With HSE06, we obtain for NaAgInCl6 (P312) a maximum magnitude of the atomic-sphere moment μ(Ag) of 0.43 μ_B.
With r2SCAN, we obtain for TaV5Pt2 (P-4m2) an energy change from the most favourable altermagnetic order to the most favourable competing order of 18 meV per magnetic atom.
With r²SCAN with spin–orbit coupling, we obtain for Y3FeGa3Sn2 (P-62m) an orbital moment μL of Y for spins parallel to the c axis of -0.005 μ_B and a μ_orb of Fe (spins ∥ b) of 0.049 μ_B.
With r²SCAN with spin–orbit coupling, we obtain for electron transport in Bi4In2S9 (P-3c1) (remark: The undoped crystal's own electrons and holes change the coefficient by 10 μV/K or more up to 10¹⁹ per cm³ at 900 K, and the second set's often at heavier doping and lower temperature too. Those values hang on the gap, and on giving electrons and holes the same relaxation time. r2SCAN usually makes a gap too narrow. HSE06 gives these bands a gap of 0.86 eV) a peak thermoelectric power factor per relaxation time at 300 K for a thermopower magnitude of 100 μV/K or more of 2.7 ×10¹⁰ W/(m K² s) and a peak thermoelectric power factor per relaxation time at 600 K for a thermopower magnitude of 100 μV/K or more of 10 ×10¹⁰ W/(m K² s).
Calculations on SrIr2Al2 (I4/mmm) with r2SCAN yield an Ir quadrupolar coupling magnitude of 151 MHz, a maximum iridium nuclear quadrupole resonance (NQR) frequency of 75.5 MHz, an electric field gradient Vzz at Al of -0.10 ×10²¹ V/m², an Al quadrupolar coupling magnitude of 0.338 MHz and a maximum aluminum nuclear quadrupole resonance (NQR) frequency of 0.102 MHz.
With r2SCAN, we obtain for Y3MgAgAu2Al2 (Amm2) an Au quadrupolar coupling magnitude of 316 MHz and a maximum gold nuclear quadrupole resonance (NQR) frequency of 160 MHz.
Calculations on a vanadium atom occupying a Zn lattice site in Sr2ZnO3 (Pnma) with r²SCAN with HSE06 band edges yield a classical electron capture barrier for charge state +3 of 0.36 eV and an emission peak energy for radiative electron capture in charge state +3 of 1.27 eV.
With r²SCAN with spin–orbit coupling, we obtain for Ti3Co2Pd (P4/mmm) a magnetic anisotropy energy density of -0.13 MJ/m³ and an E_MCA of -0.035 meV per magnetic atom.
Calculations on Ca2Au2Ga3 (C2/m) with r2SCAN yield an electric field gradient Vzz at Au of -9.20 ×10²¹ V/m² and a gold electric field gradient (EFG) asymmetry parameter of 0.54.
Calculations on CoNiB (Fmmm) with r²SCAN with spin–orbit coupling yield a magnetic anisotropy energy density of 0.49 MJ/m³ and an E_MCA of 0.078 meV per magnetic atom.
Calculations on electron transport in TiGeTe4 (Cmc2_1) with r²SCAN with spin–orbit coupling (remark: The undoped crystal's own electrons and holes change the coefficient by 10 μV/K or more up to 10¹⁸ per cm³ at 300 K, up to 10¹⁹ at 600 K and up to 10²⁰ at 900 K, and the second set's often at heavier doping and lower temperature too. Those values, of which some even have their sign reversed, hang on the gap, and on giving electrons and holes the same relaxation time. r2SCAN usually makes a gap too narrow) yield a thermopower at 600 K for a doping level of 1e+18 cm⁻³ of -6 μV K⁻¹.
With r²SCAN+rVV10, we obtain for NaHgInCl6 (P-31c) a Hg quadrupolar coupling magnitude of 32.1 MHz and a maximum mercury nuclear quadrupole resonance (NQR) frequency of 16.0 MHz.
With r2SCAN, we obtain for Zr4CoSi (P4/mcc) a Curie–Weiss temperature of 74 K.
With r2SCAN, we obtain for Dy(HCO2)3 (R3m) an rms atomic displacement of dysprosium per Cartesian direction at 0 K of 0.031 Å, an rms atomic displacement of hydrogen per Cartesian direction at 0 K of 0.145 Å, an rms atomic displacement of carbon per Cartesian direction at 0 K of 0.061 Å and an rms atomic displacement of oxygen per Cartesian direction at 0 K of 0.063 Å.
Calculations on recoil-free γ-ray resonance absorption by iridium-193 in Hf2IrGe (P2_1/m) with r2SCAN yield an electric quadrupole splitting at the iridium nucleus of 0.79 mm/s, an electric field gradient Vzz at Ir of 5.11 ×10²¹ V/m² and an iridium electric field gradient (EFG) asymmetry parameter of 0.00.
With r²SCAN+rVV10 shifted to the HSE06 gap, we obtain for SrSnSeS (Pmm2) a direct optical absorption coefficient α at λ = 589 nm of 33 per μm.
With r²SCAN with spin–orbit coupling, we obtain for HfCo6Al5 (Cmmm) a magnetic anisotropy energy density of 0.10 MJ/m³ and an E_MCA of 0.016 meV per magnetic atom.
With r2SCAN, we obtain for LiAuF6 (R-3) an Au quadrupolar coupling magnitude of 1.52 MHz and a maximum gold nuclear quadrupole resonance (NQR) frequency of 0.758 MHz.
With r²SCAN with HSE06 band edges, we obtain for the point defect Al_Zr in Sr7Zr(BO3)6 (R-3) (growth conditions most conducive to defect formation) (remark: further charges may be stable) an energy of defect formation with the Fermi level at the gap centre of -0.40 eV.
With r2SCAN, we obtain for BaSr3Zn2 (C2/m) a maximum ρλ over the transport axes of 137 ×10⁻¹⁶ Ω m² and a charge-current spin polarization Pj of -9 %.
With r2SCAN, we obtain for melt-quenched amorphous SbSe (atomic ratio Sb:Se = 36:64) a static relative permittivity of 20.784.
With r2SCAN, we obtain for the 193Ir Mössbauer spectrum of Zr2Fe2Ir2GaAl (P-4m2) an electric quadrupole splitting at the iridium nucleus of -0.30 mm/s, an electric field gradient Vzz at Ir of -1.94 ×10²¹ V/m² and an iridium electric field gradient (EFG) asymmetry parameter of 0.31.
With r²SCAN with HSE06 band edges, we obtain for the point defect Ge_Al in Al2GeO4F2 (Pnma) (growth conditions most conducive to defect formation) an energy of defect formation with the Fermi level at the gap centre of 0.31 eV.
Calculations on the point defect Ni_Mg in schafarzikite-type MgSb2O4 (growth conditions most conducive to defect formation) with r²SCAN with HSE06 band edges yield an energy of defect formation with the Fermi level at the gap centre of 0.00 eV.
Calculations on recoil-free γ-ray resonance absorption by gold-197 in LaPd2Au (P4/mmm) with r2SCAN yield an electric quadrupole splitting at the gold nucleus of -2.04 mm/s, an electric field gradient Vzz at Au of -19.3 ×10²¹ V/m² and a gold electric field gradient (EFG) asymmetry parameter of 0.00.
With r2SCAN, we obtain for Th2CoAu (P21/m) an Au quadrupolar coupling magnitude of 176 MHz and a maximum gold nuclear quadrupole resonance (NQR) frequency of 90.7 MHz.
With r²SCAN with HSE06 band edges, we obtain for the point defect Cu_i in antifluorite Li2O (growth conditions most conducive to defect formation) (remark: further charges may be stable) an energy of defect formation with the Fermi level at the gap centre of 4.24 eV.
With r2SCAN, we obtain for YPtAuZn (R3m) an Au quadrupolar coupling magnitude of 228 MHz and a maximum gold nuclear quadrupole resonance (NQR) frequency of 114 MHz.
Calculations on VMoMnFeAl (R3m) with r²SCAN with spin–orbit coupling yield a m_orb(Mn) for M ∥ a of 0.020 μ_B and a m_orb(Fe) for M ∥ a of 0.055 μ_B.
Calculations on melt-quenched amorphous Bi–Te–O (23.5 at.% Bi, 13.8 at.% Te and 62.8 at.% O) with r2SCAN (remark: a learned potential made the glass) yield a static relative permittivity of 25.907.
With r2SCAN, we obtain for recoil-free γ-ray resonance absorption by iridium-193 in BiScIrO6 (P-31c) an electric quadrupole splitting at the iridium nucleus of 0.48 mm/s, an electric field gradient Vzz at Ir of 3.05 ×10²¹ V/m² and an iridium electric field gradient (EFG) asymmetry parameter of 0.33.
With r²SCAN with spin–orbit coupling, we obtain for GeNb2O6 (Cc) a Seebeck coefficient at zero doping and T = 900 K of 139 μV K⁻¹.